Cu2TlInS4 (I-4), Cd replacing In, substituted fraction x = 1/4 / DFT-LDA (remark: doubtful: it includes the strain energy of another functional's geometry) / energy of substitution: 0.4 eV
Ti4O5 (I4/m), Sn replacing Ti, substituted fraction x = 1/16 / r²SCAN / near-Fermi-level density of states (DOS, window half-width ≈ 0.4 eV): 0.445 states/eV per atom